(101) surface of α-cristobalite SiO2 with 4.9 Q³ silanols per nm², reaction O-ZrI3* + NH3 → O-ZrI2(NH2)* + HI (co-reactant's ligand exchange; following O-H* + ZrI4 → O-ZrI3* + HI; the grafted Zr is bonded to one O and one OH of the surface), slab area 1.63 nm² per cell / r2SCAN+rVV10 (remark: charges from the smooth valence density) / Bader charge of the reacting O atom at the transition state -1.46 e / Bader charge of the reacting Zr atom at the transition state 2.37 e / Bader charge of the reacting I atom at the transition state -0.21 e / Bader charge of the reacting N atom at the transition state -1.42 e
fluorinated rutile-phase GeO2(110) carrying 5.6 on-top F and 5.6 bridging F per nm², etch step *GeF + HF(g) → *GeF-F + H (on 1 O) (HF splitting its H-F bond), supercell cross-section 1.07 nm² / r2SCAN+rVV10 (remark: other bonds change too; sensitive to the slab's thickness; charges from the smooth valence density) / Bader charge of the reacting O atom at the transition state -1.25 e / Bader charge of the reacting Ge atom at the transition state 2.55 e / Bader charge of the reacting F atom at the transition state -0.71 e / Bader charge of the reacting H atom at the transition state 0.72 e
hydroxylated MgO(111) with 13.1 μ-OH per nm², etch step *Mg + *OH + HF(g) → *Mg-F + H2O(g) (HF turning OH into H2O), supercell cross-section 0.91 nm² / r2SCAN+rVV10 (remark: the saddle may be that of another motion; charges from the smooth valence density) / Bader charge of the reacting O atom at the transition state -1.34 e / Bader charge of the reacting F atom at the transition state -0.83 e / Bader charge of the reacting H atom at the transition state 0.69 e
hydroxylated hexagonal La2O3(0001) with a surface OH concentration of 10.0 × 10¹⁴ cm⁻², reaction O-H* + O-Zr(NMe2)3* → (O)2Zr(NMe2)2* + HNMe2 (later ligand exchange; following O-H* + Zr(NMe2)4 → O-Zr(NMe2)3* + HNMe2; the grafted Zr is bonded to one O and two OH of the surface), periodic surface cell, 1.20 nm² / r2SCAN+rVV10 / Bader charge of the reacting O atom at the transition state -1.36 e / Bader charge of the reacting H atom at the transition state 0.55 e / Bader charge of the reacting Zr atom at the transition state 2.55 e / Bader charge of the reacting N atom at the transition state -1.22 e
otherwise H-covered 4H-SiC(000-1), reaction H2O(g) → OH* + H* (dissociative adsorption) at two neighbouring top atoms (bare C and bare C), 0.98 nm² cell / r2SCAN+rVV10 / Bader charge of the reacting O atom at the transition state -0.74 e / Bader charge of the reacting H atom at the transition state 0.11 e